Computed values

According to harmonic transition-state theory on RPBE//rev-vdW-DF2, the surface reaction AlH₂I* → AlHI* + H* over η2-CuAl(001) (Al/Cu termination, b < c < a setting) (remark: a lower path, on which other bonds change too, may exist; the barrier may be too low, as DFT didn't follow the whole path) has a log10 of the forward rate constant in s⁻¹ (200 °C) of 3.8, a log10 of the forward rate constant in s⁻¹ (300 °C) of 5.4, a log10 of the forward rate constant in s⁻¹ (400 °C) of 6.6, a log10 of the backward rate constant in s⁻¹ (300 °C, per site at unit coverages) of 7.2 and a log10 of the reaction probability per collision from the gas (300 °C) of 0.0. At the HSE level, a Hf atom (bonded to 6 O at 2.03 to 2.11 Å; 5.3 Å into the amorphous HfO2 from the SiO2/HfO2 interface nearest the channel's lower face) in a stack of La-doped HfO2/SiO2 on Si(001) (remark: one small model of the interface) shows an intrinsic-atomic-orbital (IAO) charge of Hf (ground state) of 1.52 e. At the GGA-PBEsol level, niobium diffusion along the (112̄1)[11̄00] symmetric tilt grain boundary in hexagonal close-packed ruthenium (remark: the same calculation in r2SCAN missed its lab check) shows an activation energy including any defect formation (along [1-100]) of 3.43 eV, an activation energy including any defect formation (along [11-2-6]) of 3.43 eV, an activation energy in the easiest direction minus the bulk's of -1.90 eV and an activation energy in the easiest direction minus the bulk's, plus the segregation energy of -2.26 eV. At the r²SCAN+rVV10 level, the etch step (*O)SiF3 + F(g) → *O• + SiF4(g) (F• breaking the last Si-O back bond, from the Si side; once the site has reacted with 1 HF) on α-quartz SiO₂(0001) carrying 9.7 F per nm² (lateral cell area of 1.44 nm²) shows a Bader charge of the reacting O atom at the transition state of -1.63 e, a Bader charge of the reacting Si atom at the transition state of 3.40 e and a Bader charge of the reacting F atom at the transition state of -0.27 e. At the HSE level, Fᵢ in cubic In₂O₃ (net magnetization 2 μB (q = +1), 1 μB (q = 0)) (remark: the same atoms are lower as another defect) shows a mass-weighted displacement ΔQ between the charge states (+1/0) of 2.98 amu^½ Å and a largest displacement of an atom between the charge states (+1/0) of 0.18 Å. According to HSE, a (Ga2Al)≡N• dangling bond near the Si₃N₄/polar Al₀.₂₅Ga₀.₇₅N interfaces (N-face Al₀.₂₅Ga₀.₇₅N(0001̄)/Si₃N₄, interface no. 2, 1.0 Å on the Al₀.₂₅Ga₀.₇₅N side) (remark: one site in one model; a metastable level; the defect moves or rebonds away from this site; a nearby site is lower; a lower state of another sort isn't counted; involves a charge at which the stack's own anions bond to each other; this method failed its lab check on Si and SiC) has a transition level above valence band of Al0.25Ga0.75N (+1/0) of 2.13 eV, a transition level below conduction band of Al0.25Ga0.75N (+1/0) of 1.60 eV, a transition level above valence band of amorphous Si3N4 (+1/0) of 1.65 eV and a transition level below conduction band of amorphous Si3N4 (+1/0) of 2.80 eV. At the r²SCAN+rVV10//rev-vdW-DF2 level, SiI2OC(CH3)(CHC(CH3)(O)) adsorbed on Ni/Si-terminated NiSi(010) (axes b < a < c) (remark: the same calculation in rev-vdW-DF2 missed its lab check) shows a formation energy (against CH4(g), H2O(g), SiH4(g), HI(g) and H2(g)) of 0.36 eV. According to r²SCAN, an O atom (neighbours Zn at 1.85 Å (which has 3 O), Ga at 1.96 Å (5 O), Zn at 1.98 Å (4 O), Zn at 2.10 Å (4 O); 3.27 Å from the defect) at an O vacancy (charge 0; the missing O was bonded to 4 Zn; nearest metals Zn at 1.6 Å, Zn at 1.8 Å, Zn at 1.9 Å, Zn at 2.6 Å and Ga at 3.5 Å) in non-crystalline In–Ga–Zn oxide with [In]:[Ga]:[Zn] = 1:3:6 (remark: such values missed their lab check; a learned potential made the glass; the sign means little, as η is near 1) has a quadrupole coupling C_Q of ¹⁷O of 1.47 MHz and a field-gradient asymmetry η of 0.81.